Calculations on monolayer boron phosphide on a polar monolayer of α-In2Se3-type Ga2Se3 (2×2 on √3×√3 cells, rotated by 30°, the polar layer strained to fit, the polar layer's dipole towards boron phosphide, which lies on its fourfold side) with optB86b-vdW (remark: not checked against measurements) yield a valence band offset (boron phosphide's edge minus the polar layer's) of -0.617 eV, a valence band edge of boron phosphide relative to the vacuum below the polar layer of -6.546 eV, a conduction band offset (boron phosphide's edge minus the polar layer's) of -0.694 eV and a conduction band edge of boron phosphide relative to the vacuum below the polar layer of -5.636 eV.